Calculated properties

Mg₅Ag₄Zn (P4/mmm, no. 123) by r2SCAN meta-GGA → Ag 4d projected DOS at the Fermi level (states/eV per Ag atom) 0.024, Zn 3d projected DOS at the Fermi level (states/eV per Zn atom) 0.004
Y₁₂Co₆In (Im-3, no. 204) by r2SCAN meta-GGA → Y 4d projected DOS at the Fermi level (states/eV per Y atom) 0.65, Co 3d projected DOS at the Fermi level (states/eV per Co atom) 0.67, In 5s projected DOS at the Fermi level (states/eV per In atom) 0.006, In 5p projected DOS at the Fermi level (states/eV per In atom) 0.31
Ba3PdAs4 (Immm) by r2SCAN+rVV10 → Ba 5d projected DOS at the Fermi level (states/eV per Ba atom) 0.12, Pd 4d projected DOS at the Fermi level (states/eV per Pd atom) 0.26, As 4s projected DOS at the Fermi level (states/eV per As atom) 0.018, As 4p projected DOS at the Fermi level (states/eV per As atom) 0.25
Sm₂AlGe₆ (C2/m, no. 12) by r2SCAN meta-GGA → Sm 5d projected DOS at the Fermi level (states/eV per Sm atom) 0.40, Al 3p projected DOS at the Fermi level (states/eV per Al atom) 0.065, Ge 4s projected DOS at the Fermi level (states/eV per Ge atom) 0.043, Ge 4p projected DOS at the Fermi level (states/eV per Ge atom) 0.15